ordered W$_{0.5}$Mo$_{0.5}$O$_{3}$ in P2$_{1}$ | PBEsol | minimum first-shell distance around O 1.735 Å | largest O–ligand distance in the first coordination shell 1.903 Å
Mo3CrN4 in C2/m | r2SCAN | magnetic moment 0.00 μB per atom